Within transition-state theory on optB88-vdW//r2SCAN+rVV10, Mo(CO)6 adsorbed on a full inhibitor layer of benzaldehyde (bound by benzaldehyde → benzaldehyde*; 2.2 per nm²) on bare (100) face of TiN (1.78 nm² cell) (remark: not checked against measurements; its electronic state is in doubt; with estimated vibrations) is found to have an Arrhenius parameter E<sub>a</sub> of molecular desorption at 250 °C of 0.86 eV, a log10 of the molecular desorption rate constant in s⁻¹ at 150 °C of 8.6, a log10 of the molecular desorption rate constant in s⁻¹ at 250 °C of 10.6 and a log10 of the molecular desorption rate constant in s⁻¹ at 350 °C of 11.9.
Within transition-state theory on ωB97M-V//r2SCAN+rVV10, the reaction Mo(CO)6 → Mo(CO)5* + CO on Si(100)-(2×1), with one NH2 and one H on each dimer, and every NH2 on the same side of the row (1.18 nm² cell, gas at 10 Pa) (remark: r2SCAN+rVV10 missed its lab check on sticking probabilities) is found to have an E<sub>a</sub>(from adsorbed state, 250 °C) in the Arrhenius rate law of 1.46 eV, a base-10 logarithm of the unimolecular rate constant from the adsorbed state in s⁻¹ at 250 °C of -1.1, a log10 of the rate constant of the reverse reaction in s⁻¹ at 250 °C of 3.6 and a log10 of the reactive sticking probability at 250 °C of -13.5.
Within transition-state theory on HSE06-D3(BJ)//r2SCAN+rVV10, MoO2Cl2 adsorbed on a full inhibitor layer of 3-hexyne (bound by hexyne + H* → C6H11*; 2.5 per nm²), less one molecule per cell, on amorphous HfO<sub>2</sub> with 6.7 OH/nm² (1.19 nm² cell, gas at 10 Pa) (remark: not checked against measurements; one patch of a glass that a learned potential made; with estimated vibrations) is found to have a log10 of the equilibrium fractional coverage by the intact molecule at 400 °C, ignoring reactions of -6.5.
Within transition-state theory on optB88-vdW//r2SCAN+rVV10, the reaction [C3H4F3S]* + MoCl5 → Cl* + [C3H4F3S]MoCl4 at a full inhibitor layer of CF3C2H4SH (bound by CF3C2H4SH → C3H4SF3* + ½ H2; 6.1 per nm²) on pristine W(110) (1.48 nm² cell, gas at 10 Pa) (remark: not checked against measurements; from a constrained structure, not a true saddle; the final products' energy is unknown; the top may be a constrained point on the way into the layer; with estimated vibrations) is found to have a log10 of the net turnover frequency in s⁻¹ at 250 °C, neglecting competing reactions of -58.1, a log10 of the net turnover frequency in s⁻¹ at 400 °C, neglecting competing reactions of -45.5 and a log10 of the net turnover frequency in s⁻¹ at 550 °C, neglecting competing reactions of -37.4.
The reaction N-H* + RuCp2 → N-Ru(C5H5)* + CpH (RuCp2 = bis(cyclopentadienyl)ruthenium) on β-Si<sub>3</sub>N<sub>4</sub>(0001) terminated with 6.0 Cl/nm² and 6.0 NH/nm² (1.50 nm² cell, gas at 10 Pa) was studied in transition-state theory on rev-vdW-DF2//r2SCAN+rVV10 (remark: this method missed its lab check on sticking probabilities; a higher saddle may lie on the way), where its log10 of the net turnover frequency in s⁻¹ at 150 °C, neglecting competing reactions equals -50.2, its log10 of the net turnover frequency in s⁻¹ at 250 °C, neglecting competing reactions equals -40.6, its log10 of the net turnover frequency in s⁻¹ at 350 °C, neglecting competing reactions equals -34.0 and its log10 of the net turnover frequency in s⁻¹ at 450 °C, neglecting competing reactions equals -29.2.
Within transition-state theory on HSE06-D3(BJ)//r2SCAN+rVV10, the reaction Ru(EtCp)2 → Ru(EtCp)* + EtCp* (Ru(EtCp)2 = bis(ethylcyclopentadienyl)ruthenium) at a full inhibitor layer of aniline (bound by aniline + OH* → C6H6N* + H2O; 4.9 per nm²) on (0001)-oriented wurtzite ZnO with a hydroxyl-terminated surface carrying 5.6 bridged OH groups/nm² (1.44 nm² cell, gas at 10 Pa) (remark: not checked against measurements; from a constrained structure, not a true saddle; the final products' energy is unknown; the polar slab has an unscreened field; with estimated vibrations) is found to have a log10 of the net turnover frequency in s⁻¹ at 150 °C, neglecting competing reactions of -112.6, a log10 of the net turnover frequency in s⁻¹ at 250 °C, neglecting competing reactions of -91.2 and a log10 of the net turnover frequency in s⁻¹ at 350 °C, neglecting competing reactions of -76.7.
Within r2SCAN+rVV10, the reaction HfCl4 → HfCl3* + Cl* at a full inhibitor layer of (dimethylamino)trimethylsilane (bound by SiMe3(NMe2) → SiC3H9* + C2H6N*; 0.7 per nm²) on dried amorphous SiO2, with strained, exposed Si and 1.4 free OH per nm² (1.45 nm² cell) (remark: one patch of a glass that a learned potential made; the slab has a lower form) is found to have a QTAIM charge of the reacting Si atom at the transition state of 3.24 e, a QTAIM charge of the reacting O atom at the transition state of -1.55 e, a QTAIM charge of the reacting Hf atom at the transition state of 2.52 e and a QTAIM charge of the reacting Cl atom at the transition state of -0.70 e.
The reaction Ru(tmm)(CO)3 → C7H5O3Ru* + H* (by C-H scission, and then H2O leaves to the gas; Ru(tmm)(CO)3 = tricarbonyl(trimethylenemethane)ruthenium) at a full inhibitor layer of ethanol (bound by EtOH + OH* → C2H5O* + H2O; 5.7 per nm²), less one molecule per cell, on Co native oxide surface model: wurtzite CoO(0001), 5.7 OH/nm², all bridging (1.40 nm² cell, gas at 10 Pa) was studied in transition-state theory on optB88-vdW//r2SCAN+rVV10 (remark: not checked against measurements; from a constrained structure, not a true saddle; other bonds change too; the inhibitors move aside, over an unknown barrier; this method nearly closes the oxide's gap; with estimated vibrations), where its log10 of the rate constant of the reverse reaction in s⁻¹ at 250 °C equals 5.6.
The reaction Zr(NMe2)4 → Zr(NMe2)4* (between the inhibitors; Zr(NMe2)4 = tetrakis(dimethylamido)zirconium) at a full inhibitor layer of butanethiol (bound by BuSH + OH* → C4H9S* + H2O; 3.0 per nm²), less one molecule per cell, on hydroxylated monoclinic ZrO<sub>2</sub>(-111) with 4.5 bridging OH nm⁻² (1.33 nm² cell, gas at 10 Pa) was studied in transition-state theory on ωB97M-V//r2SCAN+rVV10 (remark: not checked against measurements; a lower path may exist; from a constrained structure, not a true saddle; the product can fall back, so it assumes a further step that takes 1 s; the top may be a constrained point on the way into the layer; with estimated vibrations), where its log10 of the net turnover frequency in s⁻¹ at 150 °C, neglecting competing reactions equals 2.8, its log10 of the net turnover frequency in s⁻¹ at 250 °C, neglecting competing reactions equals 0.2 and its log10 of the net turnover frequency in s⁻¹ at 350 °C, neglecting competing reactions equals -3.2.
Within r2SCAN+rVV10, the reaction HfCl4 → HfCl4* (between the inhibitors) at a full inhibitor layer of 3-hexyne (bound by hexyne → C6H9* + ½ H2; 3.2 per nm²), less one molecule per cell, on clean c-TaN(100), distorted (1.54 nm² cell) (remark: not checked against measurements; its electronic state is in doubt; the ideal slab's distortion is peculiar to this cell; the top may be a constrained point on the way into the layer) is found to have an apparent activation energy relative to the separated reactants of -0.61 eV and an energy barrier with respect to the adsorbed state of 0.62 eV.
Within optB88-vdW//r2SCAN+rVV10, the reaction Ru(EtCp)2 → C14H17Ru* + H* (by C-H scission; Ru(EtCp)2 = bis(ethylcyclopentadienyl)ruthenium) at a full inhibitor layer of aniline (bound by aniline → C6H6N* + H*; 2.7 per nm²) on clean NiSi(010) facet (space group No. 62 in the Pnma setting, shortest lattice vector b) (1.13 nm² cell) (remark: not checked against measurements; from a constrained structure, not a true saddle; the slab has a lower form; the top may be a constrained point on the way into the layer) is found to have an apparent activation energy relative to the separated reactants of 0.64 eV and an increase in TS energy caused by the inhibitor, relative to the uninhibited surface, each at its best site of 1.61 eV.
Within r2SCAN+rVV10, the reaction [C4H7O]* + MoO2Cl2 → Cl* + [C4H7O]MoO2Cl* at a full inhibitor layer of butanal (bound by butanal → C4H7O* + ½ H2; 6.1 per nm²), less one molecule per cell, on bare Co(0001) (1.47 nm² cell) (remark: not checked against measurements; the reference layer relaxed to a lower form; the top may be a constrained point on the way into the layer) is found to have an apparent activation energy relative to the separated reactants of -0.04 eV.
The reaction [C5H4N]* + MoO2Cl2 → Cl* + [C5H4N]MoO2Cl* at a full inhibitor layer of pyridine (bound by pyridine → C5H4N* + ½ H2; 4.2 per nm²) on pristine Pt(111) (1.67 nm² cell, gas at 10 Pa) was studied in transition-state theory on optB88-vdW//r2SCAN+rVV10 (remark: not checked against measurements; an unconfirmed saddle; the adsorbed precursor is ionized, so this holds only at about one per cell; the product can fall back, so it assumes a further step that takes 1 s; with estimated vibrations), where its log10 of the net turnover frequency in s⁻¹ at 250 °C, neglecting competing reactions equals -18.0, its log10 of the net turnover frequency in s⁻¹ at 400 °C, neglecting competing reactions equals -16.9 and its log10 of the net turnover frequency in s⁻¹ at 550 °C, neglecting competing reactions equals -16.2.
The reaction O-H* + ZnEt2 → O-ZnEt* + C2H6 (ZnEt2 = diethylzinc) at a full inhibitor layer of (dimethylamino)trimethylsilane (bound by SiMe3(NMe2) + H* → SiC3H9* + C2H7N; 2.7 per nm²), less one molecule per cell, on amorphous Al<sub>2</sub>O<sub>3</sub> with 7.2 OH/nm² (1.11 nm² cell, gas at 10 Pa) was studied in transition-state theory on r2SCAN+rVV10 (remark: not checked against measurements; one patch of a glass that a learned potential made; the slab has a lower form; with estimated vibrations), where its log10 of the desorption rate constant of the gaseous product in s⁻¹ at 250 °C equals 12.0 and its log10 of the reactive sticking probability at 250 °C equals 0.0.
Tetrakis(dimethylamido)hafnium adsorbed on a full inhibitor layer of (dimethylamino)trimethylsilane (bound by SiMe3(NMe2) → SiC5H14N* + ½ H2; 1.9 per nm²) on bare Ir(111) (1.59 nm² cell) was studied in r2SCAN+rVV10 (remark: not checked against measurements), where its molecular adsorption energy, E(surface + molecule) − E(surface) − E(molecule) equals -0.89 eV.
The reaction Ru(C6H6)(chd) → C12H13Ru* + H* (by C-H scission; Ru(C6H6)(chd) = (benzene)(1,3-cyclohexadiene)ruthenium) at a full inhibitor layer of aniline (bound by aniline → C6H6N* + ½ H2; 5.4 per nm²), less one molecule per cell, on pristine Cu(111) (1.48 nm² cell, gas at 10 Pa) was studied in transition-state theory on optB88-vdW//r2SCAN+rVV10 (remark: not checked against measurements; a higher saddle may lie on the way; a surface atom is drawn up, over an unknown barrier; an unconfirmed saddle; with estimated vibrations), where its log10 of the rate constant of the reverse reaction in s⁻¹ at 250 °C equals 8.9.